{"compound": "ZrSn3S8", "space_group": "R-3m, rhombohedral", "system": "Se at the S position (next to 3 Sn), substituted fraction x = 1/16", "method": "BLYP", "remark": "doubtful: it includes the strain energy of another functional's geometry", "energy of substitution [eV]": 0.05}